Calculated properties

[optB86b-vdW] Mo4S4SeTe3 (P3m1), neutral Te vacancy (site 2 of 3), 36-atom cell, from the pure elements (remark: doubtful: it includes the strain energy of another functional's geometry): formation energy = 1.6 eV
[GGA-PBE] ordered AlP0.5Sb0.5 (P-4m2), neutral aluminum on the phosphorus site, pure-element reservoirs, 32-atom supercell: formation energy = 2.9 eV
[PET-MAD-S 1.6 (machine-learned potential)] Hg3Cd2MgTe6 (P3m1), neutral cadmium vacancy (site 2 of 2), pure-element reservoirs, 36-atom supercell: formation energy = 2.5 eV
[DFT-LDA] ordered W0.5Mo0.5B2 (R3m), neutral boron vacancy (site 3 of 4), pure-element reservoirs, 24-atom supercell: formation energy = 0.5 eV
[GGA-PBEsol] In4CuAg (I422), neutral copper vacancy, pure-element reservoirs, 24-atom supercell: formation energy = 0.3 eV
[SevenNet-l3i5 (machine-learned potential)] strontium cerate (P3m1), neutral oxygen vacancy (9-fold site), pure-element reservoirs, 45-atom supercell: formation energy = 3.2 eV
[r2SCAN meta-GGA] lithium metal (Im-3m), neutral carbon interstitial, pure-element reservoirs, 54-atom supercell (remark: doubtful: it includes the strain energy of another functional's geometry): formation energy = 1.7 eV
[PET-OMat-S (machine-learned potential)] Ta2Mo2S7Se (P3m1), neutral molybdenum vacancy (site 1 of 2), pure-element reservoirs, 36-atom supercell (remark: doubtful: it includes the strain energy of another functional's geometry): formation energy = 6.0 eV
[GGA-PBEsol] monoclinic zirconium dioxide, neutral zirconium self-interstitial, in the zirconium-rich limit, using a cell of 24 atoms (remark: doubtful: it includes the strain energy of another functional's geometry): formation energy = 3.2 eV
[PBE+D3(BJ)] ordered W0.5Mo0.5S2 (P-6m2), neutral molybdenum vacancy, (0001) biaxial strain ε = +2%, 24-atom cell, relative to the pure elements: formation energy = 6.9 eV
[r2SCAN meta-GGA] Al2GaAs3 (P3m1), neutral aluminum vacancy (site 2 of 2), pure-element reservoirs, 24-atom supercell (remark: doubtful: it includes the strain energy of another functional's geometry): formation energy = 4.4 eV
[GGA-PBEsol] AgLi3 (Fm-3m), neutral hydrogen interstitial, in the silver-rich limit, using a cell of 32 atoms: formation energy = -0.3 eV
[GGA-PBEsol] ordered Ge0.7Si0.3 (Imm2), neutral silicon vacancy (next to 2 Ge and 2 Si), in the silicon-rich limit, using a cell of 30 atoms (remark: doubtful): formation energy = 2.6 eV
[DFT-LDA] NbOI2 (P1), neutral Nb vacancy, 32-atom cell, from the pure elements (remark: doubtful: it includes the strain energy of another functional's geometry): formation energy = 6.2 eV
[PET-OMat-S (machine-learned potential)] ordered In0.5Ga0.5Se (R3m), neutral selenium vacancy (next to 3 In), biaxially strained by -1.6% in the (0001) plane (ordered-cell indices), supercell of 28 atoms, chemical potentials of the pure elements (remark: doubtful: it includes the strain energy of another functional's geometry): formation energy = 1.2 eV
[GGA-PBE] Nb2CN (P-3m1), neutral boron interstitial, pure-element reservoirs, 48-atom supercell (remark: doubtful: it includes the strain energy of another functional's geometry): formation energy = 2.9 eV
[BLYP] AlGaNP (P3m1), neutral phosphorus self-interstitial, (0001) biaxial strain ε = +0.8%, 32-atom cell, relative to the pure elements (remark: doubtful: it includes the strain energy of another functional's geometry): formation energy = 3.2 eV
[r²SCAN+rVV10] GeSb2Se4 (R3m), neutral Se vacancy (next to 6 Sb), 28-atom cell, from the pure elements (remark: doubtful: it includes the strain energy of another functional's geometry): formation energy = 1.9 eV
[MACE-MPA-0 (machine-learned potential)] L12 PtPd3, neutral palladium vacancy, in the platinum-rich limit, using a cell of 32 atoms: formation energy = 1.2 eV
[r2SCAN meta-GGA] spinel zinc gallate, neutral zinc vacancy, pure-element reservoirs, 28-atom supercell: formation energy = 6.9 eV
[r2SCAN meta-GGA] ordered RuGe0.75Si0.25 (R3), neutral ruthenium on the silicon site, pure-element reservoirs, 32-atom supercell: formation energy = 2.9 eV
[MACE-MPA-0 (machine-learned potential)] Al5P3As2 (Cm), neutral Al vacancy (site 2 of 5), 30-atom cell, from the pure elements: formation energy = 3.6 eV
[SevenNet-0 (machine-learned potential)] Nb2YLaO8 (C2), neutral lanthanum self-interstitial, pure-element reservoirs, 24-atom supercell: formation energy = 2.9 eV
[DFT-LDA] MoTaSe4 (P-6m2), neutral selenium on the molybdenum site, pure-element reservoirs, 24-atom supercell (remark: doubtful: it includes the strain energy of another functional's geometry): formation energy = 4.3 eV
[MACE-MPA-0+D3(BJ) (machine-learned potential)] barium disulfide (C2/c), neutral barium vacancy, in the sulfur-rich limit, using a cell of 24 atoms: formation energy = 1.4 eV
[GGA-PBEsol] trigonal Se (P3221), neutral H interstitial, 27-atom cell, from the pure elements (remark: doubtful): formation energy = 0.7 eV
[MACE-MPA-0 (machine-learned potential)] open-framework silicon (Si24), neutral monovacancy (site 1 of 3), pure-element reservoirs, 36-atom supercell: formation energy = 2.5 eV
[GGA-PBE] ordered AlAs0.5Sb0.5 (P1), neutral antimony on the aluminum site (site 2 of 6), pure-element reservoirs, 24-atom supercell (remark: doubtful): formation energy = 1.8 eV
[GGA-PBE] AlGaO3 (P1), neutral gallium on the aluminum site (6-fold site), pure-element reservoirs, 30-atom supercell: formation energy = 3.0 eV
[PET-OMat-S (machine-learned potential)] cubic cobalt monogermanide, neutral germanium vacancy, in the cobalt-rich limit, using a cell of 32 atoms: formation energy = 1.0 eV
[GGA-PBEsol] cubic Laves phase Ir2Ca, neutral iridium on the calcium site, in the calcium-rich limit, using a cell of 24 atoms: formation energy = 4.2 eV
[MACE-MPA-0 (machine-learned potential)] PtSnSSe3 (P3m1), neutral platinum on the selenium site (site 3 of 3), pure-element reservoirs, 24-atom supercell (remark: doubtful: it includes the strain energy of another functional's geometry): formation energy = 0.9 eV